Computed values

DFT-PBEsol predicts that cubic AlAuYLi (space group No. 216) (remark: doubtful: the gap is so narrow that the bands may be inverted) has an average electron effective mass of 0.54 m₀.
DFT-r2SCAN predicts that Mg2LaNbO6 (space group I4/m) has an average electron effective mass of 0.36 m₀.